First-principles data

In experiments on Ga2Se3 (Cc), the band gap is 1.96 eV (β, 300 K, indirect, electroabsorption). Calculations on β-digallium triselenide (space group Cc) with TASK yield a calculated band gap Eg of 2.37 eV.